At the r2SCAN meta-GGA level, monoclinic LaYMo2N6 [#11] shows a magnetic moment of 0.00 μB per atom.
At the r2SCAN meta-GGA level, BeZrSiO5 [P21/c] shows a magnetic moment of 0.00 μB per atom.